Computed values

Crystal & Functional & Remark & Result \\
\hline
NaSbO$_{3}$/KNbO$_{3}$, coherently strained to (001)-oriented SrTiO$_{3}$ & a dielectric-dependent hybrid+SOC & this method failed a lab check: barrier for electrons & electron barrier from NaSbO$_{3}$ into KNbO$_{3}$ 0.397 eV \\
Ga$_{0.375}$Al$_{0.625}$N/Ga$_{0.875}$In$_{0.125}$N, coherently strained to (0001)-oriented GaN & HSE06+SOC & - & electron barrier from Ga0.375Al0.625N into Ga0.875In0.125N -1.06 eV; calculated E$_{g}$(Ga0.375Al0.625N) 4.31 eV; calculated E$_{g}$(Ga0.875In0.125N) 2.75 eV \\
ZnO/Zn0.75Cd0.25O, coherently strained to (0001)-oriented Zn0.75Cd0.25O & HSE06+SOC & - & electron barrier from ZnO into Zn0.75Cd0.25O -0.472 eV; calculated E$_{g}$(ZnO) 2.47 eV; calculated E$_{g}$(Zn0.75Cd0.25O) 1.91 eV \\
Zn0.375Cd0.625Se/MgS0.1875Se0.8125 on InP(001) & HSE06+SOC & - & electron barrier from Zn$_{0.375}$Cd$_{0.625}$Se into MgS$_{0.1875}$Se$_{0.8125}$ 1.06 eV; hole barrier from Zn$_{0.375}$Cd$_{0.625}$Se into MgS$_{0.1875}$Se$_{0.8125}$ 0.931 eV; calculated E$_{g}$(Zn$_{0.375}$Cd$_{0.625}$Se) 1.62 eV; calculated E$_{g}$(MgS$_{0.1875}$Se$_{0.8125}$) 3.61 eV \\
Ga0.75In0.25As/Ga0.375Al0.625As, coherently strained to (001)-oriented Ga0.75In0.25As & HSE06+SOC & - & electron barrier from Ga0.75In0.25As into Ga0.375Al0.625As 0.622 eV; hole barrier from Ga0.75In0.25As into Ga0.375Al0.625As 0.299 eV; calculated E$_{g}$(Ga0.75In0.25As) 0.883 eV; calculated E$_{g}$(Ga0.375Al0.625As) 1.80 eV \\
Zn0.5Cd0.5S/AlP on GaAs0.25P0.75(110) & HSE06+SOC & this method failed a lab check: barrier for electrons & electron barrier from Zn$_{0.5}$Cd$_{0.5}$S into AlP 0.180 eV \\
β-Al0.25In0.25Ga1.5O3/β-Al0.5In0.25Ga1.25O3 on β-Ga2O3(010) & a dielectric-dependent hybrid+SOC & - & electron barrier from β-Al$_{0.25}$In$_{0.25}$Ga$_{1.5}$O$_{3}$ into β-Al$_{0.5}$In$_{0.25}$Ga$_{1.25}$O$_{3}$ 0.234 eV; calculated E$_{g}$(β-Al$_{0.25}$In$_{0.25}$Ga$_{1.5}$O$_{3}$) 5.02 eV; calculated E$_{g}$(β-Al$_{0.5}$In$_{0.25}$Ga$_{1.25}$O$_{3}$) 5.17 eV \\
In$_{0.6875}$Ga$_{0.3125}$As$_{0.8125}$P$_{0.1875}$/Al$_{0.6875}$In$_{0.3125}$As, coherently strained to (001)-oriented InP & HSE06+SOC & - & electron barrier from In0.6875Ga0.3125As0.8125P0.1875 into Al0.6875In0.3125As 0.808 eV; hole barrier from In0.6875Ga0.3125As0.8125P0.1875 into Al0.6875In0.3125As 0.240 eV; calculated E$_{g}$(In$_{0.6875}$Ga$_{0.3125}$As$_{0.8125}$P$_{0.1875}$) 0.660 eV; calculated E$_{g}$(Al0.6875In0.3125As) 1.71 eV \\
Ga$_{0.4375}$In$_{0.5625}$As/In$_{0.1875}$Al$_{0.75}$Ga$_{0.0625}$As$_{0.6875}$Sb$_{0.3125}$, coherently strained to (001)-oriented InP & HSE06+SOC & - & electron barrier from Ga0.4375In0.5625As into In0.1875Al0.75Ga0.0625As0.6875Sb0.3125 0.982 eV; hole barrier from Ga0.4375In0.5625As into In0.1875Al0.75Ga0.0625As0.6875Sb0.3125 0.0315 eV; calculated E$_{g}$(Ga0.4375In0.5625As) 0.601 eV; calculated E$_{g}$(In$_{0.1875}$Al$_{0.75}$Ga$_{0.0625}$As$_{0.6875}$Sb$_{0.3125}$) 1.61 eV \\
Cd$_{0.4375}$Zn$_{0.5625}$Se/MgSe, coherently strained to (001)-oriented InP & HSE06+SOC & - & electron barrier from Cd0.4375Zn0.5625Se into MgSe 0.884 eV; hole barrier from Cd0.4375Zn0.5625Se into MgSe 0.864 eV; calculated E$_{g}$(Cd0.4375Zn0.5625Se) 1.78 eV; calculated E$_{g}$(MgSe) 3.52 eV \\
BiAlO$_{3}$/NaSbO$_{3}$, coherently strained to (001)-oriented CaTiO$_{3}$ & a dielectric-dependent hybrid+SOC & this method failed a lab check: barrier for electrons & electron barrier from BiAlO$_{3}$ into NaSbO$_{3}$ -0.624 eV \\
MgSe/GaSb$_{0.75}$As$_{0.25}$, coherently strained to (110)-oriented InP & HSE06+SOC & this method failed a lab check: barrier for electrons & electron barrier from MgSe into GaSb0.75As0.25 -0.265 eV \\
In0.1875Ga0.8125As0.3125Sb0.6875/In0.1875Al0.8125Sb on InAs(001) & HSE06+SOC & - & electron barrier from In$_{0.1875}$Ga$_{0.8125}$As$_{0.3125}$Sb$_{0.6875}$ into In$_{0.1875}$Al$_{0.8125}$Sb 0.744 eV; hole barrier from In$_{0.1875}$Ga$_{0.8125}$As$_{0.3125}$Sb$_{0.6875}$ into In$_{0.1875}$Al$_{0.8125}$Sb 0.186 eV; calculated E$_{g}$(In$_{0.1875}$Ga$_{0.8125}$As$_{0.3125}$Sb$_{0.6875}$) 0.340 eV; calculated E$_{g}$(In$_{0.1875}$Al$_{0.8125}$Sb) 1.27 eV \\
Al$_{0.0625}$Ga$_{0.9375}$As$_{0.5}$Sb$_{0.5}$/In$_{0.5625}$Al$_{0.1875}$Ga$_{0.25}$As, coherently strained to (001)-oriented InP & HSE06+SOC & - & electron barrier from Al$_{0.0625}$Ga$_{0.9375}$As$_{0.5}$Sb$_{0.5}$ into In$_{0.5625}$Al$_{0.1875}$Ga$_{0.25}$As -0.388 eV; hole barrier from Al$_{0.0625}$Ga$_{0.9375}$As$_{0.5}$Sb$_{0.5}$ into In$_{0.5625}$Al$_{0.1875}$Ga$_{0.25}$As 0.445 eV; calculated E$_{g}$(Al$_{0.0625}$Ga$_{0.9375}$As$_{0.5}$Sb$_{0.5}$) 0.824 eV; calculated E$_{g}$(In$_{0.5625}$Al$_{0.1875}$Ga$_{0.25}$As) 0.882 eV \\
MgTe$_{0.125}$S$_{0.875}$/ZnSe, coherently strained to (001)-oriented Zn$_{0.875}$Cd$_{0.125}$Se & HSE06+SOC & - & electron barrier from MgTe0.125S0.875 into ZnSe -0.541 eV; hole barrier from MgTe0.125S0.875 into ZnSe -0.633 eV; calculated E$_{g}$(MgTe0.125S0.875) 3.43 eV; calculated E$_{g}$(ZnSe) 2.25 eV \\
Sn$_{0.0625}$Ge$_{0.9375}$/Ge$_{0.5625}$Si$_{0.4375}$, coherently strained to (001)-oriented Si$_{0.25}$Ge$_{0.75}$ & HSE06+SOC & - & electron barrier from Sn0.0625Ge0.9375 into Ge0.5625Si0.4375 -0.174 eV; hole barrier from Sn0.0625Ge0.9375 into Ge0.5625Si0.4375 0.507 eV; calculated E$_{g}$(Sn0.0625Ge0.9375) 0.521 eV; calculated E$_{g}$(Ge0.5625Si0.4375) 0.855 eV \\
In0.8125Ga0.1875As0.5625P0.4375/In0.4375Al0.5625As on InP(001) & HSE06+SOC & - & electron barrier from In$_{0.8125}$Ga$_{0.1875}$As$_{0.5625}$P$_{0.4375}$ into In$_{0.4375}$Al$_{0.5625}$As 0.507 eV; hole barrier from In$_{0.8125}$Ga$_{0.1875}$As$_{0.5625}$P$_{0.4375}$ into In$_{0.4375}$Al$_{0.5625}$As 0.140 eV; calculated E$_{g}$(In$_{0.8125}$Ga$_{0.1875}$As$_{0.5625}$P$_{0.4375}$) 0.880 eV; calculated E$_{g}$(In$_{0.4375}$Al$_{0.5625}$As) 1.53 eV \\
In0.0625Al0.5625Ga0.375As0.9375P0.0625/InP on In0.5Ga0.5As(001) & HSE06+SOC & - & electron barrier from In$_{0.0625}$Al$_{0.5625}$Ga$_{0.375}$As$_{0.9375}$P$_{0.0625}$ into InP -0.452 eV; hole barrier from In$_{0.0625}$Al$_{0.5625}$Ga$_{0.375}$As$_{0.9375}$P$_{0.0625}$ into InP 0.283 eV; calculated E$_{g}$(In$_{0.0625}$Al$_{0.5625}$Ga$_{0.375}$As$_{0.9375}$P$_{0.0625}$) 1.56 eV; calculated E$_{g}$(InP) 1.39 eV \\
Ga0.8125Al0.1875N/In0.125Al0.75Ga0.125N, coherently strained to (0001)-oriented Ga0.8125Al0.1875N & HSE06+SOC & - & electron barrier from Ga0.8125Al0.1875N into In0.125Al0.75Ga0.125N 0.278 eV; calculated E$_{g}$(Ga0.8125Al0.1875N) 3.60 eV; calculated E$_{g}$(In$_{0.125}$Al$_{0.75}$Ga$_{0.125}$N) 4.10 eV \\
In0.8125Ga0.1875As/In0.25Al0.75As0.75Sb0.25 on InAs(001) & HSE06+SOC & - & electron barrier from In$_{0.8125}$Ga$_{0.1875}$As into In$_{0.25}$Al$_{0.75}$As$_{0.75}$Sb$_{0.25}$ 0.955 eV; hole barrier from In$_{0.8125}$Ga$_{0.1875}$As into In$_{0.25}$Al$_{0.75}$As$_{0.75}$Sb$_{0.25}$ 0.0167 eV; calculated E$_{g}$(In$_{0.8125}$Ga$_{0.1875}$As) 0.262 eV; calculated E$_{g}$(In$_{0.25}$Al$_{0.75}$As$_{0.75}$Sb$_{0.25}$) 1.23 eV \\
Sn0.0625Ge0.9375/Ge0.625Si0.375, coherently strained to (001)-oriented Ge0.625Si0.375 & HSE06+SOC & - & electron barrier from Sn0.0625Ge0.9375 into Ge0.625Si0.375 -0.0803 eV; hole barrier from Sn0.0625Ge0.9375 into Ge0.625Si0.375 0.519 eV; calculated E$_{g}$(Sn0.0625Ge0.9375) 0.500 eV; calculated E$_{g}$(Ge0.625Si0.375) 0.938 eV \\
GaN/Ga$_{0.875}$In$_{0.125}$N, coherently strained to (10$\bar{1}$0)-oriented GaN & HSE06+SOC & - & electron barrier from GaN into Ga0.875In0.125N -0.308 eV; calculated E$_{g}$(GaN) 3.22 eV; calculated E$_{g}$(Ga0.875In0.125N) 2.77 eV \\
Ge$_{0.75}$Si$_{0.25}$/Ge$_{0.1875}$Si$_{0.8125}$, coherently strained to (001)-oriented Si$_{0.75}$Ge$_{0.25}$ & HSE06+SOC & - & electron barrier from Ge0.75Si0.25 into Ge0.1875Si0.8125 -0.284 eV; hole barrier from Ge0.75Si0.25 into Ge0.1875Si0.8125 0.563 eV; calculated E$_{g}$(Ge0.75Si0.25) 0.728 eV; calculated E$_{g}$(Ge0.1875Si0.8125) 1.01 eV \\
Ga0.625In0.375As/Al0.5In0.5P, coherently strained to (001)-oriented Ga0.625In0.375As & HSE06+SOC & - & electron barrier from Ga0.625In0.375As into Al0.5In0.5P 0.559 eV; hole barrier from Ga0.625In0.375As into Al0.5In0.5P 0.625 eV; calculated E$_{g}$(Ga0.625In0.375As) 0.743 eV; calculated E$_{g}$(Al0.5In0.5P) 1.93 eV \\
InAs0.9375Sb0.0625/In0.5Al0.5As on InAs(001) & HSE06+SOC & - & electron barrier from InAs$_{0.9375}$Sb$_{0.0625}$ into In$_{0.5}$Al$_{0.5}$As 0.617 eV; hole barrier from InAs$_{0.9375}$Sb$_{0.0625}$ into In$_{0.5}$Al$_{0.5}$As 0.198 eV; calculated E$_{g}$(InAs$_{0.9375}$Sb$_{0.0625}$) 0.212 eV; calculated E$_{g}$(In$_{0.5}$Al$_{0.5}$As) 1.03 eV \\
Ge$_{0.96875}$Si$_{0.03125}$/Ge$_{0.375}$Si$_{0.625}$, coherently strained to (110)-oriented Si & HSE06+SOC & - & electron barrier from Ge0.96875Si0.03125 into Ge0.375Si0.625 -0.0623 eV; calculated E$_{g}$(Ge0.375Si0.625) 0.795 eV \\
AlSb$_{0.0625}$As$_{0.9375}$/GaSb$_{0.9375}$As$_{0.0625}$, coherently strained to (001)-oriented InP & HSE06+SOC & - & electron barrier from AlSb0.0625As0.9375 into GaSb0.9375As0.0625 0.281 eV; hole barrier from AlSb0.0625As0.9375 into GaSb0.9375As0.0625 -1.15 eV; calculated E$_{g}$(AlSb0.0625As0.9375) 1.56 eV; calculated E$_{g}$(GaSb0.9375As0.0625) 0.688 eV \\
In$_{0.125}$Ga$_{0.875}$As$_{0.125}$Sb$_{0.875}$/Al$_{0.6875}$In$_{0.3125}$Sb, coherently strained to (001)-oriented GaSb & HSE06+SOC & - & electron barrier from In0.125Ga0.875As0.125Sb0.875 into Al0.6875In0.3125Sb 0.660 eV; hole barrier from In0.125Ga0.875As0.125Sb0.875 into Al0.6875In0.3125Sb 0.156 eV; calculated E$_{g}$(In$_{0.125}$Ga$_{0.875}$As$_{0.125}$Sb$_{0.875}$) 0.404 eV; calculated E$_{g}$(Al0.6875In0.3125Sb) 1.22 eV \\
GaSb$_{0.9375}$As$_{0.0625}$/AlAs, coherently strained to (001)-oriented In$_{0.8125}$Ga$_{0.1875}$As$_{0.3125}$P$_{0.6875}$ & HSE06+SOC & - & electron barrier from GaSb0.9375As0.0625 into AlAs -0.282 eV; hole barrier from GaSb0.9375As0.0625 into AlAs 1.29 eV; calculated E$_{g}$(GaSb0.9375As0.0625) 0.667 eV; calculated E$_{g}$(AlAs) 1.67 eV \\
In$_{0.25}$Ga$_{0.75}$As$_{0.25}$Sb$_{0.75}$/In$_{0.5}$Al$_{0.5}$As$_{0.5}$Sb$_{0.5}$, coherently strained to (001)-oriented InAs & HSE06+SOC & - & electron barrier from In$_{0.25}$Ga$_{0.75}$As$_{0.25}$Sb$_{0.75}$ into In$_{0.5}$Al$_{0.5}$As$_{0.5}$Sb$_{0.5}$ 0.296 eV; hole barrier from In$_{0.25}$Ga$_{0.75}$As$_{0.25}$Sb$_{0.75}$ into In$_{0.5}$Al$_{0.5}$As$_{0.5}$Sb$_{0.5}$ 0.400 eV; calculated E$_{g}$(In$_{0.25}$Ga$_{0.75}$As$_{0.25}$Sb$_{0.75}$) 0.347 eV; calculated E$_{g}$(In$_{0.5}$Al$_{0.5}$As$_{0.5}$Sb$_{0.5}$) 1.04 eV \\
InAs/In$_{0.625}$Al$_{0.0625}$Ga$_{0.3125}$As, coherently strained to (001)-oriented In$_{0.75}$Al$_{0.25}$As & HSE06+SOC & - & electron barrier from InAs into In$_{0.625}$Al$_{0.0625}$Ga$_{0.3125}$As 0.131 eV; hole barrier from InAs into In$_{0.625}$Al$_{0.0625}$Ga$_{0.3125}$As 0.0725 eV; calculated E$_{g}$(InAs) 0.316 eV; calculated E$_{g}$(In$_{0.625}$Al$_{0.0625}$Ga$_{0.3125}$As) 0.519 eV \\
In$_{0.0625}$Ga$_{0.9375}$As$_{0.5625}$Sb$_{0.4375}$/In$_{0.125}$Al$_{0.75}$Ga$_{0.125}$As$_{0.6875}$Sb$_{0.3125}$, coherently strained to (001)-oriented InP & HSE06+SOC & - & electron barrier from In$_{0.0625}$Ga$_{0.9375}$As$_{0.5625}$Sb$_{0.4375}$ into In$_{0.125}$Al$_{0.75}$Ga$_{0.125}$As$_{0.6875}$Sb$_{0.3125}$ 0.512 eV; hole barrier from In$_{0.0625}$Ga$_{0.9375}$As$_{0.5625}$Sb$_{0.4375}$ into In$_{0.125}$Al$_{0.75}$Ga$_{0.125}$As$_{0.6875}$Sb$_{0.3125}$ 0.450 eV; calculated E$_{g}$(In$_{0.0625}$Ga$_{0.9375}$As$_{0.5625}$Sb$_{0.4375}$) 0.648 eV; calculated E$_{g}$(In$_{0.125}$Al$_{0.75}$Ga$_{0.125}$As$_{0.6875}$Sb$_{0.3125}$) 1.61 eV \\